Cd₅SSe₅Zn in R3, rhombohedral by PET-MAD-S 1.6 (machine-learned potential) → lowest optical phonon at the zone centre (negative if imaginary) 36.88 cm⁻¹